tetragonal Rh₂GaSn [#123]
functional: DFT-r2SCAN
plasma frequency: 4.59 eV
rms Fermi velocity: 6.01 ×10⁵ m/s
resistivity times mean free path: 15.8 ×10⁻¹⁶ Ω m²
lowest plasma frequency: 3.80 eV
highest plasma frequency: 5.85 eV
resistivity times mean free path along best axis: 10.2 ×10⁻¹⁶ Ω m²

tetragonal TaAl₃ [#139]
functional: DFT-r2SCAN
plasma frequency: 4.24 eV
rms Fermi velocity: 5.42 ×10⁵ m/s
resistivity times mean free path: 16.0 ×10⁻¹⁶ Ω m²
lowest plasma frequency: 3.23 eV
highest plasma frequency: 4.67 eV
resistivity times mean free path along best axis: 13.4 ×10⁻¹⁶ Ω m²

monoclinic CaLa₂YTe₄ [#10]
functional: r2SCAN+rVV10
plasma frequency: 3.92 eV
rms Fermi velocity: 5.95 ×10⁵ m/s
resistivity times mean free path: 20.2 ×10⁻¹⁶ Ω m²
lowest plasma frequency: 3.72 eV
highest plasma frequency: 4.11 eV
resistivity times mean free path along best axis: 18.8 ×10⁻¹⁶ Ω m²

orthorhombic Sc₆CoZn₅ [#65]
functional: DFT-r2SCAN
plasma frequency: 3.30 eV
rms Fermi velocity: 3.41 ×10⁵ m/s
resistivity times mean free path: 16.4 ×10⁻¹⁶ Ω m²
lowest plasma frequency: 2.50 eV
highest plasma frequency: 3.84 eV
resistivity times mean free path along best axis: 12.2 ×10⁻¹⁶ Ω m²

monoclinic YMgAg₆ [#12]
functional: DFT-r2SCAN
plasma frequency: 5.07 eV
rms Fermi velocity: 6.77 ×10⁵ m/s
resistivity times mean free path: 13.9 ×10⁻¹⁶ Ω m²
lowest plasma frequency: 4.51 eV
highest plasma frequency: 5.37 eV
resistivity times mean free path along best axis: 12.6 ×10⁻¹⁶ Ω m²

orthorhombic BaScTe₃ [#62]
functional: r2SCAN+rVV10
plasma frequency: 1.99 eV
rms Fermi velocity: 3.29 ×10⁵ m/s
resistivity times mean free path: 43.3 ×10⁻¹⁶ Ω m²
lowest plasma frequency: 1.47 eV
highest plasma frequency: 2.67 eV
resistivity times mean free path along best axis: 24.4 ×10⁻¹⁶ Ω m²

orthorhombic Sr₂RhPdZn [#44]
functional: DFT-r2SCAN
plasma frequency: 4.20 eV
rms Fermi velocity: 6.66 ×10⁵ m/s
resistivity times mean free path: 19.1 ×10⁻¹⁶ Ω m²
lowest plasma frequency: 3.44 eV
highest plasma frequency: 4.67 eV
resistivity times mean free path along best axis: 15.6 ×10⁻¹⁶ Ω m²

cubic Mg₃Rh₃Si₈ [#216]
functional: DFT-r2SCAN
plasma frequency: 2.38 eV
rms Fermi velocity: 2.96 ×10⁵ m/s
resistivity times mean free path: 27.1 ×10⁻¹⁶ Ω m²